[G0W0@ωB97X-D3(BJ)//ωB97X-D3(BJ)] gaseous SeMe(NEt2), name: (diethylamido)(methyl)selenium: vertical ionization energy from occupied level 1 (counted from the HOMO, degenerate levels as one) = 8.3 eV, vertical ionization energy from occupied level 2 (counted from the HOMO, degenerate levels as one) = 8.7 eV, vertical ionization energy from occupied level 3 (counted from the HOMO, degenerate levels as one) = 11.0 eV, vertical ionization energy from occupied level 4 (counted from the HOMO, degenerate levels as one) = 12.3 eV, vertical ionization energy from occupied level 5 (counted from the HOMO, degenerate levels as one) = 12.3 eV, vertical ionization energy from occupied level 6 (counted from the HOMO, degenerate levels as one) = 12.6 eV
[r²SCAN+rVV10] ordered GeSe₀.₂₅S₀.₇₅ (space group P1̄, triclinic), point defect Ir_Ge, ordered alloy, 2i site coordinated by 2 S and 1 Se, mean distance 2.48 Å (remark: the spin is unsure): μ_Ir in the PAW sphere at defect charge state q = -2 = 0.21 μ_B
[PBEsol on HSE06 geometries] alpha-quartz SiO₂ (space group P3₂21, trigonal), point defect Re_Si, charge +2, spin 1/2, about C2 symmetry, nucleus: O with 1 Si at 1.73 Å and 1 Re at 1.77 Å, 1.77 Å from the atom with the most spin, mean of 2 alike: Fermi contact hyperfine coupling a_iso of ¹⁷O = -2.30 MHz, anisotropic part b of the ¹⁷O hyperfine interaction (A∥ = a_iso + 2b) = -17.0 MHz, oxygen-17 quadrupole coupling constant (QCC) = -4.12 MHz, atomic spin population (Voronoi partitioning) = 0.101 electrons
[HSE06] cubic Y2O3 (space group Ia-3), Ge on Y's site next to Ge on Y's site, charge -1, spin 1/2, on the Y site with 6 O at a mean 2.28 Å and the Y site with 6 O at a mean 2.28 Å, about C1 symmetry, nucleus: O with 3 Y at 2.15 to 2.24 Å, 2.86 Å from the atom with the most spin (remark: this charge is never the stable one): Fermi contact hyperfine coupling a_iso of ¹⁷O = -55.8 MHz, anisotropic part b of the ¹⁷O hyperfine interaction (A∥ = a_iso + 2b) = -13.6 MHz, oxygen-17 quadrupole coupling constant (QCC) = -1.87 MHz, η_Q = 0.62, atomic spin population (Voronoi partitioning) = 0.102 electrons, local s-channel spin population (PAW-sphere projection) = 0.007 electrons
[r2SCAN] a-In-Ga-O (cation ratio In:Ga = 1:5), In atom (bonded to 5 O at 2.05 to 2.19 Å), pristine structure from quench run 5 (remark: such values missed their lab check, which had only other elements; a learned potential made the glass): ¹¹⁵In quadrupolar coupling constant C_Q = 137 MHz, asymmetry parameter η of the electric field gradient tensor = 0.70
[r2SCAN] C dangling bond (backed by three Si) with added SH near the interface of Al2O3 on 4H-SiC(0001), distance from interface 2 1.1 Å, within 4H-SiC, (0001̄) C-face in contact with Al₂O₃ (remark: one site in one model; the site was built around H, so may be tight; a lower structure may be missing; the passivant also bonds to other atoms; a nearby site is lower; a lower state of another sort isn't counted; its depth differs with its charge; not checked against measurements): passivation reaction energy (negative if exothermic) exchanging atoms with orthorhombic S8 and H2 molecules (Fermi level at mid-gap of 4H-SiC) = 2.01 eV, passivation energy E_pass (H₂S in, 1/2 H₂ out, negative = exothermic) at midgap Fermi level of 4H-SiC = 2.29 eV
[HSE06 on r²SCAN+rVV10 geometries] NaCl-type GaN with Dy substituting 4.17% of the cations, relaxed lattice parameters and positions (zero stress), one Ga₄₆Dy₂N₄₈ SQS, no configurational averaging (remark: not checked against measurements; 4f levels left out): E_VBM − E_VBM(wurtzite), aligned at the anions = 0.28 eV, CBM offset from the wurtzite phase with alignment at the anions = -1.22 eV
[HSE06] diamond-cubic Ge (space group Fd3̄m, cubic), point defect Ru_Ge, at the measured lattice, charge -1, spin 1/2, about C3v symmetry, nucleus: Ge with 4 Ge at 2.44 to 2.45 Å, 7.94 Å from the atom with the most spin, mean of 3 alike (remark: sensitive to the k-mesh; rough, as it's sensitive to the k-mesh; the isotropic part lacks core polarization): isotropic ⁷³Ge hyperfine constant = -12.1 MHz, anisotropic ⁷³Ge hyperfine coupling constant b (A∥ = a + 2b) = -0.37 MHz
[RPBE] Pt₂Si (space group I4/mmm, tetragonal), sheared along [100] on (010), cell otherwise free to relax (remark: not checked against measurements; the crystal gives way abruptly): γ_eng at τ_peak = 3.9 %
[r²SCAN ΔSCF on r²SCAN+rVV10 geometries] clean, distorted cubic TaN(100) surface, N atom (bonded to H, C and Si, and to Ta of the surface; one of 2 alike) of intact adsorbed SiH2(NHtBu)2, 0.65 nm⁻² coverage (remark: its lab check passed, but had no case like this; the thin slab distorts; the surface is metastable, as it has a lower form; the slab is probably too thin, so it may be 0.4 eV off): N 1s initial-state shift vs. the substrate line = 0.12 eV
[r2SCAN] a-In-Ga-O (cation ratio In:Ga = 3:1), O atom (neighbours In at 1.99 Å (which has 4 O), In at 2.08 Å (6 O), In at 2.11 Å (4 O); 3.26 Å from the defect) at an O vacancy with one H 3.2 Å away (charge -1; as H on metal; the missing O was bonded to 4 In; the metals nearest to the vacant site are In at 1.8 Å, In at 1.8 Å, In at 2.4 Å, In at 3.8 Å and In at 3.8 Å) (remark: not checked against measurements; a learned potential made the glass; metals trap two of the electrons, and in HSE06 such forms are almost never as stable as charge +1; without the cell's charged background, about 0.2 eV higher per unit of positive charge; with the core hole its sign may differ): initial-state oxygen 1s core-electron binding energy minus its mean value in the film without defects = -0.73 eV, initial-state oxygen 1s core-electron binding energy minus that of the same atom without the defect = -1.09 eV
[PBEsol ΔSCF on r²SCAN+rVV10 geometries] bare TiN(100), B atom (in B2H5; bonded to 3 H and B, and to Ti of the surface) of the adsorbed product of the step B2H6 → H* + B2H5* (B2H6 dissociates at its B-H bond), coverage 0.86 per nm² (remark: its lab check passed, but had no case like this; the product may have lower forms): B 1s binding energy (referenced to the Fermi level, calibrated to one measured line) = 189.66 eV
[rev-vdW-DF2] CH₃CH(CH₃)OH* → CH₃CH(CH₃)O* + H* step on iridium(111) carrying 2.5 preadsorbed N,N'-dimethylacetamidinate (Me-amd) ligands per nm², 1.61 nm² cell, Me-amd: N,N'-dimethylacetamidinate (remark: this method missed its lab check on clean surfaces' barriers): activation energy from the adsorbed reactant = 0.69 eV
[transition-state theory on r²SCAN+rVV10 with PBEsol's prefactor] single Mg adatom on the Ru(101̄0) surface (remark: this method missed its lab check on barriers; the slab's magnetism may be an artefact): k_hop per path along the easiest direction (T = 25 °C) = 1.7e+10 s⁻¹, k_hop per path along the easiest direction (T = 100 °C) = 5.2e+10 s⁻¹, k_hop per path along the easiest direction (T = 250 °C) = 1.9e+11 s⁻¹
[r²SCAN ΔSCF on r²SCAN+rVV10 geometries] clean Pt(111), Zn atom (in C2H5Zn; bonded to C, and to 3 Pt of the surface) of the adsorbed product of the step ZnEt2 → ZnEt* + Et*, 0.94 nm⁻² coverage (remark: not checked against measurements; the program warned about the relaxation's electronic state; the product may have lower forms): work-function-corrected Zn 2p3/2 core-level shift relative to Zn bonded to 2 C in gaseous ZnEt2 (adsorbate-free surface Φ added) = -2.01 eV, initial-state part of the Zn 2p3/2 shift (relative to Zn bonded to 2 C in gaseous ZnEt2, after adding the adsorbate-free surface's work function) = 0.93 eV, final-state (screening) part of the Zn 2p3/2 shift (relative to Zn bonded to 2 C in gaseous ZnEt2, after adding the adsorbate-free surface's work function) = -2.94 eV
[LDA on rescaled PBEsol geometries] NiSi2, (375) surface, fluorite structure, unreconstructed, terrace ending in a whole Si-Ni-Si layer, vicinal to (111), lowest-energy edge termination in PBEsol at midway chemical potentials, whose least coordinated atom is Si with 5 neighbours, with 1 more Si atom per period than the crystal and its terraces would have (remark: not checked against measurements): work function = 4.87 eV
[r2SCAN] MoSi₂ (space group I4/mmm, tetragonal), vacancy-mediated migration of Rh, substitutional on the Mo site, paired with V_Mo (remark: this method missed its lab check; may not be converged with the cell's size; an upper bound): E_a for diffusion at constant c_v = 5.89 eV
[r²SCAN+rVV10] Pbcn GeO₂ (100) slab model (α-PbO₂ prototype, 6 cation layers, no substrate), indexed with a = 4.3 Å, b = 5.3 Å, c = 4.8 Å, coverage of 1 H₂O per 25 Å² on each surface (remark: not checked against measurements): cation interlayer relaxation Δd_1,2 vs. bulk (counted from the surface inward, top and bottom averaged) = -0.4 %, cation interlayer relaxation Δd_2,3 vs. bulk (counted from the surface inward, top and bottom averaged) = -0.2 %, cation interlayer relaxation Δd_3,4 vs. bulk (counted from the surface inward, top and bottom averaged) = 0.1 %
[r²SCAN with half a core hole] a-Ga-Zn-O (cation ratio Ga:Zn = 5:1), O atom (of a hydroxyl; neighbours Ga at 1.89 Å (which has 4 O), Ga at 1.92 Å (4 O); H at 0.972 Å; 0.97 Å from the defect) at interstitial H (charge +1; as a hydroxyl; nearest metals Ga at 2.4 Å, Ga at 2.5 Å, Ga at 2.9 Å, Ga at 3.1 Å and Zn at 3.3 Å), broadening of 1 eV, energy axis shifted so the ZnO peak matches experiment (remark: not checked against measurements; a learned potential made the glass): absolute height of the 1st of 2 peaks in the oxygen K-edge absorption spectrum = 2.20 Mb, O K-edge XAS peak cross-section (peak 2 of 2) = 0.63 Mb
[PBEsol on HSE06 geometries] HfO₂ (space group Pca2₁, orthorhombic), Ti_Hf-F_O, charge +2, spin 1/2, on the O site with 3 Hf at a mean 2.10 Å, about C1 symmetry, nucleus: Ti with 6 O at 1.88 to 2.10 Å and 1 F at 2.47 Å, part of the defect, 2.1 Å from the atom with the most spin (remark: not checked against measurements; the electron may be partly the host's own): C_Q(⁴⁷Ti) = 44.9 MHz
[LAK on r²SCAN geometries] amorphous mixed oxide of indium, gallium and zinc in the atomic proportions 3:2:1, O atom (bonded to 2 In and 1 Zn; 2.95 Å from the defect) at an O vacancy holding one H (charge -1; as H on metal; the missing O was bonded to 3 In; nearest metals In at 1.9 Å, In at 2.0 Å, In at 2.4 Å, In at 3.0 Å and Ga at 3.5 Å) (remark: such values missed their lab check; a learned potential made the glass; metals trap two of the electrons, and in HSE06 such forms are almost never as stable as charge +1): ¹⁷O C_Q = 3.98 MHz
[r2SCAN] hydrogen interstitial defect in a-In-Ge-O, In/Ge = 5/1, H sitting 1.68 Å from the In it is bonded to, first O neighbour of H at 2.38 Å, defect in the -1 charge state (remark: a learned potential made the glass; this method's wavenumbers just missed their lab check): ω_max of H (harmonic) = 1951 1/cm, net Bader charge of H = -0.27 e
[r2SCAN] a-In-Zn-O (cation ratio In:Zn = 1:1), O atom (bonded to 1 In and 3 Zn; 2.93 Å from the defect) at an O vacancy holding one H (charge +1; as H on metal; the missing O was bonded to 1 In and 2 Zn; nearest metals Zn at 1.7 Å, Zn at 1.9 Å, In at 2.2 Å, Zn at 3.3 Å and Zn at 3.5 Å) (remark: not checked against measurements; a learned potential made the glass; without the cell's charged background, about 0.2 eV higher per unit of positive charge; with the core hole its sign may differ): initial-state oxygen 1s core-electron binding energy minus its mean value in the film without defects = 0.17 eV, initial-state oxygen 1s core-electron binding energy minus that of the same atom without the defect = 0.26 eV
[HISS] HfSiO4 (space group I41/amd), Cu on Hf's site, net spin 2 μB at charge -1 and 1 μB at charge -2 (remark: such values missed their lab check): Franck–Condon shift d_FC in charge state -1, from the geometry of charge state -2 = 1.25 eV, mean number of phonons emitted (Huang–Rhys factor) on relaxing in charge state -1 from the charge -2 geometry = 29, effective phonon energy at charge -1, -1/-2 configuration coordinate = 36 meV, Franck–Condon shift d_FC in charge state -2, from the geometry of charge state -1 = 1.29 eV, mean number of phonons emitted (Huang–Rhys factor) on relaxing in charge state -2 from the charge -1 geometry = 52, effective phonon energy at charge -2, -1/-2 configuration coordinate = 20 meV
[optB86b-vdW on r²SCAN geometries] ZrB2 (space group P6/mmm), Sb on Zr's site, rich limits set by the pure elements or spontaneous vacancies, ignoring other compounds (remark: not checked against measurements; may not be converged with the cell's size): heat of solution of bulk antimony at the Zr-rich limit = 7.40 eV, heat of solution of bulk antimony at the B-rich limit = 4.24 eV
[optB88-vdW//rev-vdW-DF2] hydrogen loss from adsorbed CH₃C(CH₃)NC(CH₂)NCH(CH₂)CH₂ (CH₃C(CH₃)NC(CH₂)NCH(CH₂)CH₂* → CH₃C(CH₂)NC(CH₂)NCH(CH₂)CH₂* + H*) on the Ni/Si-terminated NiSi(010) slab with bulk axes b < a < c (remark: the same calculation in rev-vdW-DF2 missed its lab check): activation energy from the adsorbed reactant = 0.59 eV
[PBEsol on HSE06 geometries] β-Ga₂O₃ (space group C2/m, monoclinic), Ge_Ga-Ca_Ga, charge +1, spin 1/2, on the Ga site with 4 O at a mean 1.84 Å and the Ga site with 6 O at a mean 2.00 Å, about C1 symmetry, nucleus: Ga with 4 O at 1.81 to 1.91 Å, 1.91 Å from the atom with the most spin (remark: the isotropic part lacks core polarization): isotropic hyperfine parameter a(⁶⁹Ga) = -57.1 MHz, axial hyperfine coupling constant b of ⁶⁹Ga (with A∥ = a + 2b) = 1.32 MHz
[ωB97M-V/SMD//B3LYP-D4] aqueous-phase Si–Br bond breaking induced by the OH⁻ ion in Si(SiH₃)₃–Br (model cluster for halogen-etched silicon), 4 more waters included explicitly, 1 mol dm⁻³ etchant, proceeds directly with no adduct (remark: this method missed its lab check): ΔG of the reactant complex vs. separated reactants (25 °C) = 27.6 kJ/mol, G_rel of the product complex (25 °C, reference: infinitely separated reactants) = -88.3 kJ/mol
[r2SCAN] Si3Ge (P-4m2) with Bi on 0.521% of the Si sites (1.9×10²⁰ cm⁻³), ordered alloy, periodic array of neutral dopants, site beside 2 Si and 2 Ge, at the undoped r2SCAN lattice, site symmetry mm2, no spin-orbit coupling (remark: the same calculation in HSE06 missed its lab check; another form is close in energy, and other methods may prefer it): calculated ΔE_g on doping (host-like band edges) = -0.009 eV
[r2SCAN] GaN (space group F-43m), in tension along [100], other stresses relaxed (remark: not checked against measurements; approximate; only a few wavevectors were tested): soft-phonon-limited theoretical strength (true stress) = 70.5 GPa, critical engineering tensile strain ε_c for the first lattice instability = 32.8 %
[r2SCAN] InGaZnO₄ with an amorphous structure, O atom (bonded to 1 Ga and 3 Zn; 3.81 Å from the defect) at interstitial H (charge +1; as a hydroxyl; nearest metals In at 2.5 Å, Zn at 2.5 Å, Zn at 2.5 Å, Ga at 2.8 Å and Zn at 3.1 Å) (remark: such values missed their lab check; a learned potential made the glass): ¹⁷O C_Q = -1.36 MHz, asymmetry parameter η of the electric field gradient tensor = 0.61
[HSE06 ΔSCF on r²SCAN geometries] zinc-blende GaP (space group F4̄3m, cubic), Hᵢ-O_P, charge +2, atom: O with 1 H at 0.98 Å and 2 Ga at 2.06 Å, part of the defect (remark: such values missed their lab check; one k-point can split like atoms by about 0.3 eV): O 1s binding energy minus that of oxygen substituting for phosphorus in charge state +1 = 1.72 eV